Computed values

* bare alpha-Al<sub>2</sub>O<sub>3</sub> (0001), Cl atom (in Cl5W; bonded to W, and to Al of the surface; Cl-W 2.53 Å, Cl-surface Al 2.29 Å) of reacted WCl6 (split into Cl5OW (with O from the slab, on Al) and Cl (on Al)), coverage 0.73 per nm²: PBEsol ΔSCF on r²SCAN+rVV10 geometries (remark: its lab check passed, but had no case like this; other products may be lower) core-level Cl 2p3/2 binding energy (from the vacuum level of the adsorbate-free surface, calibrated to one measured line) 204.78 eV
* substitutional niobium on an nickel site in a-Ni<sub>50</sub>Ta<sub>50</sub>, mean over sites: PBEsol on r²SCAN geometries (remark: not checked against measurements; a learned potential made the glass; only 2 sites gave a value; sites were chosen for an easy hop of the host's atom) binding energy to a neighbouring Ni vacancy (positive if they attract) 0.30 eV
* Ru2Al3 in I4/mmm, Ar migration by the interstitial mechanism, in the slowest direction, along [001]: PBEsol + harmonic transition-state theory on rescaled r²SCAN geometries and vibrations (remark: not checked against measurements; the small cell strains the interstitial, raising its energy; the small cell strains the saddle, raising its energy; a lower path may have been missed; most of the impurity would be trapped at vacancies, so a measured diffusivity would be lower) log10 of the diffusivity in m²/s (100 °C) -28.7, log10 of the diffusivity in m²/s (400 °C) -18.4, log10 of the diffusivity in m²/s (800 °C) -13.8, activation energy of diffusion (Arrhenius slope at 400 °C) 1.68 eV, log10 of the diffusion prefactor D0 in m²/s (400 °C) -5.9
* a-Ta<sub>2</sub>O<sub>5</sub> (4.7 OH/nm²), C atom (in C4H12N2Ti; bonded to 3 H and N; one of 4 alike) of the adsorbed product of the step O-H* + O-Ti(NMe2)3* → (O)2Ti(NMe2)2* + HNMe2 (earlier: Ti(NMe2)4 binds at O-H and loses NMe2 as HNMe2), coverage 0.79 per nm²: HSE06 ΔSCF on r²SCAN+rVV10 geometries (remark: not checked against measurements; one small patch, and a learned potential made the glass; the surface is metastable, as it has a lower form; the product may have lower forms) core-level C 1s binding-energy shift (relative to C bonded to 3 H and N in gaseous Ti(NMe2)4, a mean over 8 such atoms) -0.84 eV